Calculated properties

1. Al₃Y (P6₃/mmc): r2SCAN meta-GGA enthalpy of formation -0.45 eV/atom
2. Ir₃TiZr₂ (Immm), 193Ir Mössbauer spectrum: r2SCAN meta-GGA mean IS (vs. metallic Ir) 1.56 mm/s
3. FeCrAs (P6̄2m): r2SCAN meta-GGA ⟨V_Bader⟩(Cr) 11.9 Å³, ⟨V_Bader⟩(Fe) 12.1 Å³, ⟨V_Bader⟩(As) 19.6 Å³
4. NiMnV4O12 (C2): r2SCAN+U total magnetic moment per atom 0.39 Bohr magnetons per atom
5. LiMnSnS4 (Imma): r2SCAN meta-GGA electron effective mass for density of states calculations 0.99 m_0, effective density of states in the conduction band at room temperature 2.5e+19 cm^-3, energy separation to the next conduction band of the same spin 1.02 eV, hole effective mass mh* 1.3 m_0, hole DOS mass mdh 3.1 m_0, VB effective density of states at room temperature 1.4e+20 cm^-3
6. RhBiTe (P2₁3): r2SCAN meta-GGA tellurium 5s occupation number per atom 1.8, centre of gravity of the occupied Te 5s states with respect to the top of the valence band -11.72 eV, tellurium 5p occupation number per atom 4.1, centre of gravity of the occupied Te 5p states with respect to the top of the valence band -3.52 eV
7. La2Ti2O7 (Cmc21): r2SCAN shifted to the HSE06 gap n (E ∥ a, λ = 589 nm) 2.25, RI at 589 nm (along b) 2.21, n (E ∥ c, λ = 589 nm) 2.24
8. K2Sc2USe6 (C2/m): r2SCAN+rVV10 selenium 4p occupation number per atom 4.7, centre of gravity of the occupied Se 4p states with respect to the top of the valence band -2.48 eV
9. Cd₂Au₁₀Ca₅ (Cmce): r2SCAN meta-GGA V/N 21.3 Å3/atom
10. ZrSr₃F₁₀ (Cmcm): r2SCAN meta-GGA electric field gradient (EFG) Vzz at zirconium nuclei -7.82 ×10²¹ V/m², EFG asymmetry parameter η at the Zr site 0.94, Zr NQCC (absolute value) 33.3 MHz, position of the highest-frequency peak in the zirconium NQR spectrum 8.89 MHz
11. Sc₅NS₄ (I4/m): r2SCAN meta-GGA bulk modulus K 106 GPa
12. Heusler AlTiNi₂: r2SCAN meta-GGA reflectivity at 450 nm 44 %, reflectivity at 550 nm 51 %, reflectivity at 633 nm 43 %, reflectivity at 650 nm 43 %
13. La4SnSiTe2 (P2/m): r2SCAN+rVV10 electric field gradient (EFG) Vzz at tin nuclei 2.32 ×10²¹ V/m², EFG asymmetry parameter η at the Sn site 0.92, electric field gradient (EFG) Vzz at silicon nuclei 0.39 ×10²¹ V/m², EFG asymmetry parameter η at the Si site 0.78
14. Pt₈Ni₂Nb (C2/m): r2SCAN meta-GGA V/N 14.8 Å3/atom
15. Tc₃P (I4̄2m): r2SCAN meta-GGA DOS at the Fermi level 0.64 per eV per atom
16. In₃ZnLa₂ (Fmmm): r2SCAN meta-GGA lanthanum 5d density of states at the Fermi energy per eV per lanthanum atom 1.13, lanthanum 4f density of states at the Fermi energy per eV per lanthanum atom 0.081, zinc 3d density of states at the Fermi energy per eV per zinc atom 0.012, indium 5s density of states at the Fermi energy per eV per indium atom 0.014, indium 5p density of states at the Fermi energy per eV per indium atom 0.31
17. Sr2CrSbO6 (I4/m): r2SCAN+U ⟨V_Bader⟩(Sr) 15.5 Å³, ⟨V_Bader⟩(Cr) 7.6 Å³, ⟨V_Bader⟩(Sb) 8.4 Å³, ⟨V_Bader⟩(O) 12.6 Å³
18. Sn3(PO4)2 (P21/c): r2SCAN meta-GGA theoretical band gap 3.75 eV
19. Ga₄Rh₂Ca₃ (C2/m): r2SCAN meta-GGA V/N 21.0 Å3/atom
20. TiNa₂PoO₆ (R3): r2SCAN meta-GGA ab-plane effective electron mass 0.53 m_0, electron effective mass along [001] 7.0 m_0
21. BiInAu₄Sb₂ (I4/mmm): r2SCAN meta-GGA ħω_p 7.95 eV, Fermi velocity vF (rms) 11.8 ×10⁵ m/s, ρ0λ product 9.58 ×10⁻¹⁶ Ω m², minimum plasma frequency 7.52 eV, maximum Drude plasma frequency 8.16 eV, ρλ product along the best axis 9.12 ×10⁻¹⁶ Ω m²
22. LaNiGa11 (C2/m): r2SCAN meta-GGA gallium 4s occupation number per atom 1.1, occupied Ga 4s band center relative to the Fermi level -5.98 eV, gallium 4p occupation number per atom 1.9, occupied Ga 4p band center relative to the Fermi level -4.29 eV
23. PbN₂Br₂ (C2/m): HSE06 hybrid DFT theoretical direct band gap 4.01 eV, theoretical band gap with SOC 3.09 eV, theoretical SOC-corrected minimum direct gap 3.42 eV
24. Pt₂Li₆O₇ (P1̄): r2SCAN meta-GGA theoretical SOC-corrected minimum direct gap 1.68 eV
25. C₉H₁₂N₂O₄ (P2₁): r2SCAN+rVV10 enthalpy of formation -0.23 eV/atom
26. Pb₂Rh₃Se₂ (R3̄m): r2SCAN meta-GGA DOS at the Fermi level 0.41 per eV per atom
27. CoYGe₂ (Immm): r2SCAN meta-GGA minimum Co–Ge interatomic distance 2.33 angstrom, minimum Y–Ge interatomic distance 2.88 angstrom, minimum Y–Co interatomic distance 3.09 angstrom
28. TlTaCl6 (C2/c): r2SCAN+rVV10 shifted to the HSE06 gap RI at 589 nm (along b) 2.17, n (λ = 589 nm, E at 24° to c) 2.20, 589 nm refractive index along an indicatrix axis inclined at 13° to a 2.22
29. Zn₄Fe₃ (P6₃/m): r2SCAN meta-GGA average QTAIM charge of Fe 0.07 e, average QTAIM charge of Zn -0.05 e
30. GaSrF₆ (R3̄m): r2SCAN meta-GGA reflectivity at 450 nm 2 %, reflectivity at 550 nm 2 %, reflectivity at 633 nm 14 %, reflectivity at 650 nm 18 %
31. KTb(C₂O₄)(SO₄)·H₂O (P2₁/c): r2SCAN+rVV10 potassium 3p occupation number per atom 6.0, centre of gravity of the occupied K 3p states with respect to the top of the valence band -11.15 eV, terbium 5d occupation number per atom 1.2, centre of gravity of the occupied Tb 5d states with respect to the top of the valence band -4.19 eV, hydrogen 1s occupation number per atom 0.4, centre of gravity of the occupied H 1s states with respect to the top of the valence band -7.15 eV
32. Rh5CuAl4 (P4/mmm): r2SCAN meta-GGA unscreened free-electron (Drude) plasma energy 4.24 eV, lowest unscreened intraband plasma energy over electric-field directions 3.62 eV, lowest plasmon energy 19.70 eV, quasi-static Q_LSPR (−ε1/ε2) at 633 nm 0.12, absorptance averaged over the solar spectrum in the opaque limit 43 %, VLT (10 nm film) 28 %